Cs1 F6 Ge1 Li1 [P312, No. 149] by BEEF-vdW => E_f -2.85 eV atom⁻¹